Cu2ZnGeTe2S2 [C2, #5], (100) surface
functional: DFT (r2SCAN)
IP: 4.8 eV

α-La2S3, (100) surface
functional: r²SCAN+rVV10
IP: 6.1 eV

Ho6NpO12 [R-3], (0001) surface
functional: DFT (r2SCAN)
remark: 4f levels left out
IP: 5.6 eV

clinohedrite (CaZnSiO4·H2O), (010) surface
functional: DFT (r2SCAN)
IP: 5.7 eV

Na2Te2O5 [C2/c, #15], (10-1) surface
functional: DFT (r2SCAN)
IP: 5.3 eV

Tl2S3 [R-3m, #166], (0001) surface
functional: r²SCAN+rVV10
IP: 6.7 eV

orthorhombic Mn3V2O8, (130) surface
functional: r²SCAN+U+rVV10
IP: 6.5 eV

olivine-type LiScSiO4, (010) surface
functional: r²SCAN+rVV10
IP: 6.7 eV

orthorhombic MgGeN2, (100) surface
functional: DFT (PBEsol)
IP: 4.9 eV

LiSi2N3 [Cmc21], (110) surface
functional: DFT (r2SCAN)
IP: 5.7 eV

Ba3SbN [Pnma, #62], (100) surface
functional: DFT (r2SCAN)
IP: 1.5 eV

CaAlO(BO3) [Ccc2, #37], (010) surface
functional: DFT (r2SCAN)
IP: 6.5 eV

SrCa2CdO4 [R-3m], (01-18) surface
functional: DFT (r2SCAN)
IP: 4.2 eV

Ag2MgSnS4 [Pc], (010) surface
functional: r²SCAN+rVV10
IP: 5.9 eV

BaCu2Te2 [Pnma, #62], (210) surface
functional: DFT (r2SCAN)
IP: 4.2 eV

Sr2Pb(AsO4)2 [R-3m, #166], (10-11) surface
functional: DFT (PBEsol)
IP: 5.1 eV

α-Li2O, (111) surface
functional: r²SCAN+rVV10
IP: 4.1 eV

MgSiAsP [Cc], (010) surface
functional: DFT (r2SCAN)
IP: 5.6 eV

CaCu2O4 [I41/a], (110) surface
functional: DFT (r2SCAN)
IP: 5.4 eV

BiSb3Te6 [R-3m, #166], (0001) surface
functional: r²SCAN+rVV10
IP: 5.3 eV

BTe [P63/mmc], (0001) surface
functional: r²SCAN+rVV10
IP: 4.8 eV

FeB2O4 [C2/c], (100) surface
functional: DFT (r2SCAN)
IP: 4.5 eV

Mn2VO5 [Pnma, #62], (010) surface
functional: r²SCAN+rVV10
IP: 5.5 eV

LiTeBr4 [P-1, #2], (011) surface
functional: r²SCAN+rVV10
IP: 6.2 eV

Sr2F5 [C2/m, #12], (001) surface
functional: DFT (r2SCAN)
IP: 8.7 eV

Cu2Ta4O11 [C2/c], (10-1) surface
functional: DFT (r2SCAN)
IP: 5.1 eV

Y5W2O12 [C2/m], (11-2) surface
functional: r²SCAN+U
IP: 3.5 eV

BaLa2O4 [Fd-3m, #227], (311) surface
functional: DFT (r2SCAN)
IP: 3.4 eV

GdBiBr6 [C2, #5], (001) surface
functional: r²SCAN+rVV10
IP: 7.5 eV

double perovskite Ca2CrWO6, (010) surface
functional: DFT (r2SCAN)
IP: 4.4 eV

Ag2MgGeTe4 [I-42m, #121], (001) surface
functional: r²SCAN+rVV10
IP: 5.2 eV

DyAsO4 [I4_1/amd, #141], (100) surface
functional: DFT (r2SCAN)
remark: 4f levels left out
IP: 7.8 eV